{"compound": "Ir2Fe7", "space_group": "P-3m1, #164", "system": "double counting: fixed, bands: pbesol, kelvin: 600", "method": "PBEsol+DMFT at 600 K with a fixed double counting, paramagnetic", "PM-state E_gap (DMFT) [eV]": 0.0, "maximum single-axis long-lived local moment of the paramagnetic phase from DMFT [μB]": 2.41, "largest equal-time local moment along one axis in DMFT [μB]": 2.69}